Calculated properties

| Crystal | Symmetry | Case | Functional | Remark | Formation energy [eV] |
|---|---|---|---|---|---|
| Ga8P3As5 | Cm | neutral missing As atom (site 5 of 5), 32-atom supercell, referenced to the pure elements | PBEsol+D3(BJ) | doubtful: it includes the strain energy of another functional's geometry | 3.10 |
| HfTiGe2O8 | Cm | neutral Ti antisite on the Ge site (site 2 of 2), 36-atom supercell, referenced to the pure elements | OFR2 | doubtful: it includes the strain energy of another functional's geometry | -4.66 |
| W2S3Se | Pc | neutral interstitial W, 48-atom supercell, referenced to the pure elements | rVV10 | - | 5.25 |
| In9GaSn2 | P4/mmm | neutral Sn antisite on the In site (site 2 of 4), 24-atom supercell, referenced to the pure elements | r²SCAN+rVV10 | - | 0.12 |
| ScTi2VO6 | R3 | neutral Ti interstitial, 40-atom cell, from the pure elements | DFT-PBEsol | - | 0.55 |
| La4Ni3Pb4 | R3 | neutral Ni antisite on the Pb site (7-fold site), 33-atom supercell, referenced to the pure elements | DFT (LDA) | doubtful: it includes the strain energy of another functional's geometry | 0.13 |
| NbWAl6 | C2/m | neutral missing Al atom (next to 8 Al, 3 Nb and 1 W), 24-atom supercell, referenced to the pure elements | optB88-vdW | doubtful: it includes the strain energy of another functional's geometry | 1.15 |
| Zr4C3Si | P63/mmc | neutral Si vacancy, 64-atom cell, from the pure elements | hybrid DFT (HSE06) | doubtful: it includes the strain energy of another functional's geometry | 2.05 |